Calculated properties

Q: What does transition-state theory on HSE06-D3(BJ)//r2SCAN+rVV10 with a CCSD(T) cluster correction give for the etch step (*N)2(*NH)SiF + HF(g) → (*N)2SiF2···*NH2 (HF adding across the Si-N back bond (to *NH), with a neighbouring group of the surface as the proton's relay) on β-Si3N4(0001) with 6.0 OH and 6.0 NH per nm² (1.50 nm² cell) (remark: r2SCAN+rVV10 missed its lab check on barriers; the surface is metastable, as it has a lower form)?
A: The log10 of the rate constant in s⁻¹ for reaction from the adsorbed state at 25 °C is -12.8, the log10 of the rate constant in s⁻¹ for reaction from the adsorbed state at 250 °C is -2.2 and the log10 of the rate constant in s⁻¹ for reaction from the adsorbed state at 600 °C is 3.4.

Q: What does r2SCAN+rVV10 on r2SCAN geometries give for an Ni atom dissolved interstitially in amorphous As₂Se₃ (in charge state +1, EF = (E_VBM + E_CBM)/2, averaged over the most favourable site per cell) (remark: not checked against measurements; a learned potential made the glass; the guest binds to a flaw of the glass in some cells)?
A: The solution energy relative to bulk Ni is 0.10 eV and the solution energy relative to a free Ni atom is -4.75 eV.

Task: estimate the rev-vdW-DF2 result for Me-amd adsorbed on Al-terminated NiAl(100) (Me-amd: N,N'-dimethylacetamidinate).
Answer: closest N(ads)–Al(surf) contact 1.90 Å, closest C(ads)–Al(surf) contact 2.14 Å, longest C-N bond length in the adsorbate 1.52 Å and d_C–C of the adsorbed species 1.52 Å

Task: estimate the ωB97M-V/SMD//B3LYP-D4 result for the intermediate in the aqueous oxidation of the Si-Si bond of SiF-Si at a corner of a ten-atom cage cut from silicon and capped with H, as on a (111) face (a cluster model of silicon) by H2O2 with HF (3 further explicit waters, etchant at 1 mol/L, its parts already together, multistep oxidation; at this point: adduct) (remark: a structure keeps a stray imaginary mode).
Answer: Si(central)–Si(leaving) Wiberg index 0.75, central Si atomic charge (IAO) 0.77 e, IAO charge on the leaving Si 0.08 e and Wiberg index of the Si–O bond just formed 0.59

Task: estimate the rev-vdW-DF2 result for the band of the N-C stretch of CH3 bonded to N (one mode per cell) at the reacting site after the step Si-H* + Hf(NEtMe)4 → Si-NEtMe* + HfH(NEtMe)3 on Si(100)-(2×1):H with one H bonded to each Si of every dimer (simulation cell of 1.2 nm²) (remark: the product may have lower forms).
Answer: harmonic normal-mode frequency 990 cm^-1

Q: What does r2SCAN on r2SCAN+rVV10 geometries give for the reaction Si-CH3 + HBr → Si-Br + CH4 of one molecule with one Si-CH3 bond in organosilicate glass (SiCOH) with CH3/Si = 1/3 (Si₃₀C₁₀O₅₅H₃₀ model) (for one 1.83 Å Si–C bond selected for low transition-state energy, attacked Si coordinated by 3 O and 1 C, leaving C by 3 H and 1 Si, at 110°, 110° and 112° to the breaking bond) (remark: barely checked against measurements; the glass is a bond-switching model; probably about 0.2 eV too low, to judge by coupled cluster on molecules)?
A: The transition-state energy relative to the gas-phase molecule and pristine glass is 1.63 eV and the energy barrier relative to the most stable pre-reaction complex at the bond is 1.62 eV.

Q: What does HSE give for the carbon interstitial (C_i) in the vicinity of the SiO₂–4H-SiC(112̄0) interface (0.7 Å into the amorphous SiO2 from interface 2, bonded to 1 C + 1 O at charge +2, bonded to 1 C + 1 O + 1 Si at charge -2) (remark: one site in one model; this method missed its lab check; includes rebonding)?
A: The vertical (-1 → 0) level relative to the valence band maximum of 4H-SiC is 1.91 eV, the structural relaxation energy after vertical charging, q = -1 to q = 0 is 1.20 eV and the configuration-coordinate difference ΔQ between the 0 and -1 charge states is 6.4 amu^½ Å.

Q: What does LAK on r2SCAN geometries give for an O atom (bonded to 4 In; 3.94 Å from the defect) at interstitial H (charge -1; as H on metal; nearest metals In at 1.7 Å, In at 2.0 Å, In at 3.0 Å, In at 3.3 Å and In at 3.4 Å) in amorphous indium-gallium oxide (3:1 In:Ga) (remark: such values missed their lab check; a learned potential made the glass; usually not the lowest form at this charge)?
A: The C_Q(¹⁷O) is 2.20 MHz.

Task: estimate the r2SCAN on HSE06 geometries result for the Si vacancy complexed with substitutional P on the Si site in zircon (ZrSiO₄) (charge 0, spin 1/2, about Cs symmetry, nucleus: P with 4 O at 1.53 to 1.55 Å, part of the defect, 3.4 Å from the atom with the most spin) (remark: the isotropic part lacks core polarization).
Answer: A_iso(³¹P) -0.29 MHz and anisotropic part of the ³¹P hyperfine tensor, (A∥ − a_iso)/2 0.74 MHz

Q: What does r2SCAN+rVV10 give for the etch step (*Si)GeF3 + *Ge-F → *Si + *Ge + GeF4(g) (GeF4 leaving, with a neighbour's F; once the site has reacted with 2 F2) on fluorine-passivated Si₀.₅Ge₀.₅(100)-2×1 surface with a single F bonded to every dimer atom (at the Ge that starts bonded to F at 1.70, F at 1.76, F at 1.76, F at 2.27 and Si at 2.37 Å, whose 2.37 Å bond breaks, 1.22 nm² cell) (remark: one random arrangement of the alloy; the saddle covers only a later part of the step)?
A: The ΔZPE for the barrier (transition state minus initial state) is -0.03 eV.

Task: estimate the HISS result for Cr on La's site in hexagonal La2O3 (P-3m1) (net spin 1 μB at charge +4 and 0 μB at charge +3) (remark: an unsure charge correction; such values missed their lab check).
Answer: reorganisation energy λ for q = +4, starting at the q = +3 equilibrium geometry 1.15 eV, Huang–Rhys factor in charge state +4, starting from the geometry of charge state +3 41, effective mode energy in charge state +4, one-dimensional +4/+3 configuration coordinate 23 meV, reorganisation energy λ for q = +3, starting at the q = +4 equilibrium geometry 1.20 eV, Huang–Rhys factor in charge state +3, starting from the geometry of charge state +4 40 and effective mode energy in charge state +3, one-dimensional +4/+3 configuration coordinate 26 meV

Task: estimate the r²SCAN result for an O atom (bonded to 1 In, 2 Ga and 1 Zn; 3.97 Å from the defect) at interstitial H (charge -1; as a hydroxyl; nearest metals Ga at 2.4 Å, Zn at 2.5 Å, Ga at 2.8 Å, In at 2.8 Å and Zn at 3.0 Å) in amorphous In-Ga-Zn-O (In:Ga:Zn = 1:4:1) (remark: not checked against measurements; a learned potential made the glass; metals trap two of the electrons, and in HSE06 such forms are almost never as stable as charge +1; without the cell's charged background, about 0.2 eV higher per unit of positive charge; with the core hole its sign may differ).
Answer: initial-state O 1s core-level shift (CLS) from the mean O binding energy in the defect-free film 0.04 eV and initial-state oxygen 1s core-electron binding energy minus that of the same atom without the defect -0.07 eV

Q: What does r2SCAN ΔSCF on r2SCAN+rVV10 geometries give for a surface Al atom (bonded to 3 O, and to Cl of the adsorbate; 0.1 Å below the adsorbate-free surface's top heavy atom) beside reacted SiMe3Cl (split into C3H9Si (on O) and Cl (on Al)) on bare a-Al₂O₃ surface (surface coverage 0.90 nm⁻²) (remark: its lab check passed, but had no case like this; one small patch, and a learned potential made the glass; its calibration, in a metal, may not carry over; other products may be lower)?
A: The Al 2p3/2 core-level binding energy (CLBE, from the surface's pre-adsorption vacuum level, aligned to one measured peak) is 80.04 eV.

Q: What does ωB97M-V/SMD//B3LYP-D4 give for Ti(OH)₃–OTi(OH)₃ + H2O (aqueous Ti–O cleavage, TiO₂ cluster model) (hydrolysis in pure water, 2 additional explicit water molecules) (remark: this method missed its lab check; the metal has fewer neighbors than in many solids, so may react far more easily than its film; the metal may hold too few waters; ωB97M-V's barriers on metals are below measured ones; forms with a further bridge, which can be much lower, were left out)?
A: The gas-phase electronic term ΔE‡_gas of the Gibbs energy of activation at 25 °C is -49.0 kJ/mol, the ΔΔG‡_solv (continuum model, 25 °C) is 25.4 kJ/mol, the zero-point energy contribution to the Gibbs free energy of activation at 25 °C is 11.7 kJ/mol, the thermal contribution to the activation enthalpy (excluding zero-point energy) at 25 °C is -5.6 kJ/mol and the entropic component of the activation free energy (−TΔS, 25 °C) is 58.3 kJ/mol.

Task: estimate the r²SCAN result for a Ga atom (with a share of the trapped electrons; neighbours O at 1.84, 1.96 and 2.04 Å; nearest metal In at 2.66 Å; 1.62 Å from the defect) at an O vacancy with one H 3.4 Å away (charge -1; as H on metal; the missing O was bonded to 3 In and 1 Zn; the metals nearest to the vacant site are Ga at 1.6 Å, In at 1.7 Å, In at 2.4 Å, Zn at 3.0 Å and In at 3.6 Å) in amorphous In-Ga-Zn oxide (In:Ga:Zn = 2:1:1) (remark: a learned potential made the glass; metals trap two of the electrons, and in HSE06 such forms are almost never as stable as charge +1).
Answer: gain ΔNs in sphere-integrated s-state occupation, referenced to the same atom in the defect-free system 0.13

Task: estimate the r2SCAN with a full core hole result for an O atom (neighbours In at 2.08 Å (which has 3 O), In at 2.12 Å (5 O), In at 2.26 Å (5 O), In at 2.52 Å (6 O); 2.87 Å from the defect) at an O vacancy (charge 0; the missing O was bonded to 4 In; nearest metals In at 1.4 Å, In at 2.1 Å, In at 2.2 Å, In at 2.5 Å and In at 3.8 Å) in amorphous In-Ga-Zn oxide (In:Ga:Zn = 10:1:1) (1 eV broadening, energy scale calibrated to ZnO's measured peak) (remark: not checked against measurements; a learned potential made the glass; it may ionize in a larger cell).
Answer: O K-edge XANES peak height (absolute cross section, peak 1 of 4) 0.81 Mb, O K-edge absorption cross section at the 2nd of 4 peaks 0.98 Mb, σ_abs at the 3rd of 4 O K-edge peaks 0.69 Mb and O K-edge absorption cross section at the 4th of 4 peaks 0.34 Mb

Task: estimate the ωB97M-V//ωB97X-D3(BJ) result for the gas-phase reaction Hf(CH3CH(CH3)O)4 + SiH3NHSiH3 → Hf(CH3CH(CH3)O)3(N(SiH3)2) + CH3CH(CH3)OH (second reactant: a molecular model of an imide bridge; surface modeled: silicon nitride) (remark: not checked against measurements).
Answer: molar reaction enthalpy ΔrH at T = 298 K 38.3 kJ/mol, Gibbs free energy of reaction at 100 °C and 1 bar 41.6 kJ/mol, Gibbs free energy of reaction at 200 °C and 1 bar 41.5 kJ/mol, Gibbs free energy of reaction at 300 °C and 1 bar 41.2 kJ/mol and Gibbs free energy of reaction at 400 °C and 1 bar 40.8 kJ/mol

Q: What does r²SCAN give for a free-standing 1.95 nm thick (100) film of OsAl (Pm-3m) (13 atomic layers, both faces Al-terminated, 300 K, current along [010], by projection on atomic spheres)?
A: The relative contribution of atomic layer 7 from the top (aluminum) to the ballistic conductance is 0.5 %.

Q: What does r²SCAN give for an O atom (bonded to 2 In and 1 Zn; 3.52 Å from the defect) at interstitial H (charge -1; as H on metal; nearest metals Ga at 1.6 Å, In at 2.0 Å, In at 3.1 Å, In at 3.3 Å and In at 3.4 Å) in amorphous In-Ga-Zn oxide (In:Ga:Zn = 4:1:1) (remark: such values missed their lab check; a learned potential made the glass; usually not the lowest form at this charge; includes a lasting rearrangement of the glass)?
A: The C_Q(¹⁷O) is 5.30 MHz and the EFG asymmetry parameter η is 0.61.

Task: estimate the r2SCAN+rVV10 result for a short-circuited Ru(0001)/Hf₀.₅Zr₀.₅O₂(111)/Ru(0001) capacitor with a polar Pca2_1 film (6 cation planes thick, ordered alloy, hcp Ru strained to fit the film, abrupt single-domain model, polarization counted from cubic fluorite, with Nb in place of the metal of the electrode's first plane at its top interface, polarized away from the top interface, planes counted from the interface that the polarization points away from) (remark: not checked against measurements).
Answer: polar cation–anion off-centring along the film normal in cation layer 1 0.26 Å, polar cation–anion off-centring along the film normal in cation layer 2 0.22 Å, polar cation–anion off-centring along the film normal in cation layer 3 0.22 Å, polar cation–anion off-centring along the film normal in cation layer 4 0.22 Å, polar cation–anion off-centring along the film normal in cation layer 5 0.22 Å and polar cation–anion off-centring along the film normal in cation layer 6 0.27 Å

Q: What does RPBE//rev-vdW-DF2 give for MoCl4 adsorbed on Mo(321) precovered with 7.2 Cl per nm² (1.11 nm² cell) (remark: the same calculation in rev-vdW-DF2 missed its lab check on clean surfaces; the layer rearranges into a higher form than its reference, and a lower one may exist; an adsorbed state may be short-lived; it may split as it lands)?
A: The adsorption energy (negative values indicate binding) is 0.21 eV and the ΔE_ads relative to the clean surface (positive = weaker adsorption) is 4.07 eV.

Task: estimate the r2SCAN ΔSCF on HSE06 geometries result for an O atom (bonded to 2 Hf at 1.89 to 2.06 Å with an angle of 132°; 3.4 Å from the defect's centre; 3.2 Å into the amorphous HfO2 from the SiO2/HfO2 interface nearest the channel's lower face) at interstitial H (charge -1; 3.7 Å into the amorphous HfO2 from the SiO2/HfO2 interface nearest the channel's lower face) in a stack of Si(110)/SiO₂/HfO₂ stack (remark: atoms' shifts narrowly missed their lab check; one small model of the interface; includes a wider rearrangement of the stack).
Answer: ΔBE (O 1s, same atom, with defect minus without) -0.07 eV

Q: What does GGA-PBEsol give for a lone Ga ad-atom on Cu(110) (remark: the same calculation in r2SCAN+rVV10 missed its lab check on metal adatoms)?
A: The atomic adsorption energy with respect to the isolated atom (negative means binding) is -3.704 eV.

Q: What does r2SCAN ΔSCF on r2SCAN+rVV10 geometries give for an Al atom (in CH6AlN2; bonded to N and C, and to 2 N of the surface) of the adsorbed product of the step N-AlMe2* + N2H4 → N-AlMe(NHNH2)* + CH4 (earlier: AlMe3 monomer binds at N-H and loses Me as CH4) on AlN(10-10), with one NH2 on each top Al and one H on each top N (coverage 1.08 per nm²) (remark: its lab check passed, but had no case like this; its calibration, in a metal, may not carry over; the product may have lower forms)?
A: The Al 2p3/2 core-level binding energy (CLBE, from the surface's pre-adsorption vacuum level, aligned to one measured peak) is 77.30 eV.

Q: What does a mean-field microkinetic model on r2SCAN+rVV10//rev-vdW-DF2 (worse than guessing on published processes) give for thermal ALD of NiSi from sequential NiCl₂ and then SiH₃Cl pulses on mixed Ni/Si-terminated NiSi(010) (b < a < c axis setting) (doses: 10 Pa for 2 s then 100 Pa for 10 s, with 5 s purges) (remark: this model missed its lab check; growth may be false or begin too cold, as the functionals may put it too far downhill; growth from the precursor alone may be false; some by-products' volatility is assumed; saturation is unsure, as dense layers rebuild the surface; unlimited, CVD-like growth from an endless supply of gas, off the film's composition; the amount may depend on the film's assumed reach)?
A: The net GPC (Ni, 400 °C) is 41 atoms/nm² and the net GPC (Si, 400 °C) is 82 atoms/nm².

Task: estimate the RPBE result for Na at the coincidence interface of Cu(111) with Ru(0001) (one solute atom per 0.72 nm², matched at 13:12 surface cells, rotated by 16.1°, Ru strained by -2.7% and -2.7%) (remark: the same calculation in r2SCAN missed its lab check; an idealized interface, with no sites tried inside the Ru; the conductor would break within itself first).
Answer: Rice-Wang change in cleavage work per impurity atom (negative when embrittling), impurity left on the Cu side of the cleaved interface -1.93 eV

Task: estimate the r2SCAN with HSE06 band edges result for substitutional Sr on the B site in cubic boron arsenide (F4̄3m) (using elemental reference phases for the atomic chemical potentials) (remark: not converged with the cell's size; not checked against measurements).
Answer: ΔHf (EF = E_VBM + Eg/2) 5.89 eV and defect charge state q (EF at midgap) 0.00 e

Task: estimate the HSE06 (relaxed in HSE06) result for a substitutional fluorine impurity (F_O) in low-density (4.75 g cm⁻³) amorphous InGaZnO₄ (O site, originally CN = 3 with r(O–In) = 2.11, 2.14, 2.26 Å) (remark: a learned potential made the glass; not checked against measurements; one site in one model).
Answer: Fermi level, counted upwards from the conduction band minimum, at which the ion takes two electrons and parts into a neutral O vacancy and a distant ion (charge +1) 0.21 eV

Task: estimate the r2SCAN+rVV10//rev-vdW-DF2 result for the dissociation of adsorbed SiI₃OCH₃ to adsorbed CH₃O and SiI₃ on Si-terminated HfSi(210) (lattice constants b < c < a) (remark: the same calculation in rev-vdW-DF2 missed its lab check; an adsorbate has partly split; the path may rise further; it probably has a faster way to split; only an estimate, as no saddle converged).
Answer: activation energy from the adsorbed reactant 0.19 eV

Task: estimate the RPBE at r2SCAN's lattice result for the H interstitial complexed with substitutional W on the Hf site in HZO (Pc) (polar orthorhombic phase, Hf and Zr in alternate (001) planes, charge -1, C1 symmetry, local vibrational mode: the 2nd highest of 3).
Answer: mode frequency (harmonic) 1447 cm^-1

Q: What does r2SCAN+rVV10 give for the reaction O-H* + O-Ta(NMe2)4* → (O)2Ta(NMe2)3* + HNMe2 (later ligand exchange; following O-H* + Ta(NMe2)5 → O-Ta(NMe2)4* + HNMe2; the grafted Ta is bonded to two O of the surface) on hydroxylated m-ZrO₂(001) (7.5 bridging OH nm⁻²) (simulation cell of area 1.07 nm²) (remark: charges from the smooth valence density)?
A: The AIM charge of the reacting Zr atom in the transition structure is 2.66 e, the AIM charge of the reacting O atom in the transition structure is -1.35 e, the AIM charge of the reacting H atom in the transition structure is 0.62 e, the AIM charge of the reacting Ta atom in the transition structure is 2.73 e and the AIM charge of the reacting N atom in the transition structure is -1.26 e.

Q: What does RPBE at r2SCAN's lattice give for substitutional Si on the Hf site complexed with substitutional Si on the Hf site in polar orthorhombic hafnium dioxide (Pca2₁) (charge -2, C1 symmetry, local vibrational mode: the highest of 7) (remark: its lab check passed, but had no case like this)?
A: The mode frequency (harmonic) is 943 cm^-1.